Simulation summary

Calculations on a tetragonal RbAuC₂(110) slab in P4/mmm, #123 (15.8 Å thick film) with mBEEF (remark: doubtful: it includes the strain energy of another functional's geometry) yield a γ_surf of 0.16 J/m².
Calculations on a trigonal PdNiCuIn₂(112̄0) slab in P3m1, #156 (8.6 Å thick film) with PBEsol yield a γ_surf of 1.16 J/m².
With HSE06, we obtain for a monoclinic Au₈InSn₂(001) slab in C2/m, #12 (6.4 Å thick film) (remark: doubtful: it includes the strain energy of another functional's geometry) a γ_surf of 0.58 J/m².
With r²SCAN+rVV10+SOC, we obtain for an orthorhombic Ru₅AuGa₆(001) slab in Immm, #71 (12.7 Å thick film) (remark: doubtful: it includes the strain energy of another functional's geometry) a γ_surf of 2.19 J/m².
Calculations on the (0001) surface of Rh3Ga2Al2 in R-3m (20.2 Å film) with LDA (remark: doubtful: it includes the strain energy of another functional's geometry) yield a γ_surf of 1.48 J/m².
With HSE06, we obtain for a hexagonal Y₃AgAl₃Ge₂(101̄0) slab in P6̄2m, #189 (12.1 Å thick film) (remark: doubtful: it includes the strain energy of another functional's geometry) a γ_surf of 1.13 J/m².
With PBEsol, we obtain for a monoclinic Ta₃NbV(100) slab in C2/m, #12 (13.2 Å thick film) a γ_surf of 2.86 J/m².
Calculations on the (100) surface of TaMo6 in I4/mmm (7.9 Å film) with EAM (force field) yield a γ_surf of 2.48 J/m².
Calculations on a monoclinic MnCu₂Zn₆(010) slab in C2/m, #12 (7.6 Å thick film) with HSE12 (remark: not the ground state; doubtful: it includes the strain energy of another functional's geometry) yield a γ_surf of 1.12 J/m².
Calculations on an orthorhombic Mg₅Pt₆Al(001) slab in Immm, #71 (6.2 Å thick film) with PBEsol yield a γ_surf of 1.54 J/m².
Calculations on a monoclinic Fe₅Pt₅Pd₂(100) slab in C2/m, #12 (6.0 Å thick film) with EAM (force field) yield a γ_surf of 2.42 J/m².
With PBEsol, we obtain for a tetragonal Hf₂PdAu₃(110) slab in P4mm, #99 (9.9 Å thick film) a γ_surf of 1.56 J/m².
With mBEEF, we obtain for a hexagonal Hg(101̄1) slab in P6₃/mmc, #194 (10.0 Å thick film) (remark: doubtful: it includes the strain energy of another functional's geometry) a γ_surf of -0.05 J/m².
Calculations on the (100) surface of YbNi2Ge2 in I4/mmm (6.0 Å film) with r²SCAN yield a γ_surf of 1.50 J/m².
With LDA, we obtain for a monoclinic IrAsTe(001) slab in P2₁/c, #14 (15.5 Å thick film) (remark: doubtful: it includes the strain energy of another functional's geometry) a γ_surf of 1.12 J/m².
Calculations on the (110) surface of Mg2La3In in P4/mmm (11.0 Å film) with HSE06 (remark: doubtful: it includes the strain energy of another functional's geometry) yield a γ_surf of 0.81 J/m².